Computed values

With MS1, we obtain for NaKInGaF6 (space group F-43m) (remark: doubtful) a hole eff. mass (directional harmonic avg.) of 1.684 mₑ. Calculations on Zn2STe (space group P-4m2) (-1.6% uniaxial strain along [001]) with DFT (PBEsol) yield an average volume per atom of 23.2 A^3/atom. With PET-MAD-S 1.6+D3(BJ) (machine-learned potential), we obtain for In2BSb3 (space group P3m1) a K0 of 51 GPa. With MS2, we obtain for Al2CS (space group P-4m2) an average volume per atom of 15.2 A^3/atom.